First-principles data

- tetragonal Ti$_{3}$Cu$_{2}$ [I4/mmm]: PET-OMAD-S (machine-learned potential) volume per atom 14.4 Å³/atom
- tetragonal TaSiP [P4/nmm], lattice fixed to that of TaSiAs: PBEsol ρλ product along [001] 31.13 10⁻¹⁶ Ω m²
- LiSrP [Cmcm]: PET-OMAD-S (machine-learned potential) volume per atom 21.5 Å³/atom
- monoclinic ordered WSeS$_{0.5}$Te$_{0.5}$ [Cm]: r2SCAN+rVV10 average bond length from S to its 3 closest atoms 2.424 Å, average bond length from Se to its 3 closest atoms 2.535 Å
- Mo₂TiWC₄ [Pmm2]: r²SCAN volume per atom 10.5 Å³/atom
- tetragonal LaTi$_{2}$Ga$_{4}$ [I4/mmm]: HSE06 (remark: doubtful: it includes the strain energy of another functional's geometry) formation energy -0.54 eV/atom
- Li2InAlSeS3 [P1], +1.6% biaxial strain in the (001) plane: HSE06 volume per atom 22.3 Å³/atom
- tetragonal ordered Cs$_{0.5}$Rb$_{0.5}$LiTe [P4mm]: r²SCAN m$_{h}$* (harmonic average over directions) 0.802 m_0
- tetragonal CaCdBi [I4/mmm]: PBEsol density of states N(E) averaged over approximately E$_{F}$ ± 0.2 eV 0.252 states/eV per atom, Voigt–Reuss–Hill shear modulus 15.35 GPa, VRH Young's modulus 41.14 GPa, elastic stiffness constant C$_{11}$ 74.87 GPa, elastic stiffness constant C$_{12}$ 41.48 GPa, elastic stiffness constant C$_{13}$ 19.08 GPa
- In3Ga3As2Sb4 [P3m1]: r²SCAN formation energy -0.25 eV/atom
- BaSbAs [Amm2], at 1.5 GPa: r²SCAN (remark: doubtful) density of states N(E) averaged over approximately E$_{F}$ ± 0.2 eV 0.268 states/eV per atom
- AuBiO4 [I-4]: HSE06 formation energy -0.20 eV/atom